| Crystal | Symmetry | System | Method | Remark | Result |
|---|---|---|---|---|---|
| Cu | Fm-3m | +2% biaxial strain in the (001) plane | DFT (PBE) | - | avg. Fermi velocity vF 10.84 10⁵ m/s; strain-induced change in total energy 3.402 meV per atom; ⟨σ∥⟩ (tension positive) 2.150 GPa |
| barium copper iron arsenide (BaCuFeAs2) | F222, no. 22 | - | PET-OMat-S (machine-learned potential) | - | polycrystalline shear modulus in the Voigt-Reuss-Hill approximation 27.65 GPa; Young's modulus (Voigt–Reuss–Hill average) 69.53 GPa; ω_max(Γ) of the simulation cell 228.7 cm⁻¹; Poisson's ratio from the Hill-averaged bulk and shear moduli 0.257; longitudinal acoustic velocity (polycrystalline average) 3.640 km s⁻¹; speed of sound (shear waves, polycrystal) 2.081 km s⁻¹ |
| rubidium nitride (RbN2) | I4/mmm, no. 139 | - | DFT (PBEsol) | without LO-TO splitting | top zone-centre optical mode 1965 cm⁻¹ |
| TiPtSe2Te2 | - | sheet, +4% uniaxial strain along a shortest lattice vector, other dimensions held | PET-OMAD-S (machine-learned potential) | - | strain-induced change in total energy 9.067 meV per atom; uniaxial membrane stress (negative in compression) 1.984 N/m |
| inverse spinel Ga2MgO4 | Imma, no. 74 | - | HSE06@PBE | - | calculated electronic band gap 4.4 eV |
| Zn2Be2STe3 | Cm, no. 8 | (001) plane strained biaxially by +2% | HSE06@PBE | - | calculated minimum direct band gap 2.054 eV |
| calcium zirconium oxide (CaZr4O8) | R-3m, no. 166 | constrained to the CaTi4O8 lattice | vdW-DF | - | density of electronic states g(E) within roughly 0.4 eV on either side of the Fermi level 0.268 states/eV per atom |
| ruthenium iridium oxide (Ru3IrO8) | Cmmm, no. 65 | (010) plane strained biaxially by -1% | DFT (PBE) | - | density of electronic states g(E) within roughly 0.4 eV on either side of the Fermi level 0.573 states/eV per atom; strain-induced change in total energy 4.661 meV per atom; ⟨σ∥⟩ (tension positive) -6.748 GPa |
| Na3AgO | Pm-3m | -1.6% biaxial strain in the (001) plane | DFT (PBEsol) | - | volume 19 Å3/atom |
| SnSi5Ge6 | C2, no. 5 | +3% strain applied along the [010] axis | SevenNet-l3i5 (machine-learned potential) | - | strain-induced change in total energy 4.722 meV per atom; uniaxial stress (+ tensile, − compressive) 2.227 GPa |
| antiperovskite Sr3NSb | - | - | MACE-MPA-0 (machine-learned potential) | - | volume 28 Å3/atom |
| AsScSe2Te | R3m, no. 160 | - | PBE+D3(BJ) | doubtful: the gap is so narrow that the bands may be inverted | effective mass of electrons 0.59 m₀ |